Computed values

- Zn3CdSSe2Te in Cm: r2SCAN meta-GGA electron effective mass 0.13 electron masses
- LuCuO2 in R-3m: BLYP electron effective mass 0.59 electron masses
- barium hexafluorozirconate (BaZrF6) in Fm-3m: GGA-PBEsol (remark: doubtful: two programs disagree under PBEsol) electron effective mass 2.69 electron masses
- Al2Ga2As3Sb in Amm2: GGA-PBEsol electron effective mass 0.06 electron masses